Calculated properties

Mg3ZnSe2Te2 (space group R3m) by DFT-PBEsol => harmonic mean of the directional hole effective masses 0.350 m_0, G_Hill 16.00 GPa, polycrystalline Young's modulus (Hill) 42.87 GPa, elastic modulus C11 70.95 GPa, elastic modulus C12 33.58 GPa
Cu2ZnI4 (space group I-42m) by GFN1-xTB (tight binding) => harmonic mean of the directional hole effective masses 1.030 m_0, G_Hill 11.78 GPa, polycrystalline Young's modulus (Hill) 29.49 GPa, elastic modulus C11 28.62 GPa, elastic modulus C12 14.84 GPa
gallium vanadate (space group C2/m) by r2SCAN+rVV10 => harmonic mean of the directional hole effective masses 2.070 m_0
Sr6Bi3IBr2 (space group C2/m) by DFT-r2SCAN => harmonic mean of the directional hole effective masses 0.427 m_0, highest Γ-point phonon frequency of the simulation cell 134.7 cm⁻¹, E_mix (ref. Sr2BiI and Sr2BiBr, both R-3m) 4.482 meV atom⁻¹
MgHg2Zn3S6 (space group P3m1) by DFT-PBEsol => harmonic mean of the directional hole effective masses 0.391 m_0, G_Hill 22.36 GPa, polycrystalline Young's modulus (Hill) 60.29 GPa, elastic modulus C11 93.96 GPa, elastic modulus C12 51.36 GPa
ScAgSe2 (space group P2/m) by DFT-r2SCAN => harmonic mean of the directional hole effective masses 0.316 m_0
Sr2CdO3 (space group Immm) by DFT (LDA) (remark: doubtful) => harmonic mean of the directional hole effective masses 1.118 m_0
LiTaRuSn (space group F-43m) by DFT-PBEsol => harmonic mean of the directional hole effective masses 0.612 m_0, G_Hill 82.60 GPa, polycrystalline Young's modulus (Hill) 214.2 GPa, elastic modulus C11 250.6 GPa, elastic modulus C12 137.9 GPa